Calculated properties

Crystal; Space group; Case; Method; Remark; Static εr; expt.
ordered CdGe₀.₅Si₀.₅As₀.₅P₁.₅; P1; -; PBEsol; doubtful; 15; -
Li2ZrSe3; C2/m; -; r2SCAN; -; 28; -
Sb₂SO₆; C2/c; (010) biaxial strain, ε = -1.5%; PBEsol; -; 22; -
Al₂SrS₂Se₂; Cccm; -; r2SCAN; -; 8; -
Hf2TiSiC4; P3m1; -; PBEsol; doubtful; 21; -
Al₂GaBN₄; I-42m; (001) biaxial strain, ε = -2%; PBEsol; -; 9; -
TaBiCa₂O₆; R-3; -; r2SCAN+D3(BJ)-ATM; -; 95; -
Zn2SiO4-V; Imma; -; PBEsol; -; 12; Zn2SiO4 (willemite, R-3): static permittivity = 6.6 (ceramic, microwave frequency)
Pb₄CaS₅; I4/m; -; r2SCAN; -; 88; -
MoYN₃; P2₁/m; -; PBEsol; doubtful; 21; -
RbNaMgO2; C2/c; +3% biaxial strain in the (001) plane, other dimensions held; PBEsol; -; 15; -
TiSi₂C₃; I-4m2; -; PBEsol; doubtful; 16; -
ordered Na₀.₅Cs₀.₅BaCl₃; R3; -; r2SCAN; -; 6; -
Mg₂SrPAs; P3m1; -; PBEsol; -; 15; -
Sc₃Cd₃As₃Se₂S; Cm; -; PBEsol; doubtful: it relaxed to a cell whose proportions differ from the given one's by over 8%; 12; -
15R-zinc monosulfide; -; uniaxially strained by -1.5% along [1-100]; PBEsol; -; 9; unstrained ZnS (phase not stated): static permittivity = 8.3 (bulk value)